DFT results

| Compound | Symmetry | Functional | Remark | Mixing energy relative to InGaZnO4 and InAlZnO4 in the R3m structure [meV per atom] |
|---|---|---|---|---|
| rhombohedral In2AlGaZn2O8 | R3m | DFT (PBE) | doubtful: the cell and its end members may not have kept one structure | 1.768 |
| In3AlGa2Zn3O12 | Cm | PBE+D3 | doubtful: it includes the strain energy of another functional's geometry | -1.993 |
| In3Al2GaZn3O12 | Cm | PW91 | doubtful: it includes the strain energy of another functional's geometry | -2.970 |